r2SCAN predicts that W₇Mo (space group R3̄m) has a shear modulus of 158 GPa and a Young's modulus of 406 GPa. r²SCAN+D4 predicts that AsF₅ (arsenic pentafluoride) (space group P6₃/mmc) has an energy of formation of -2.23 eV per atom.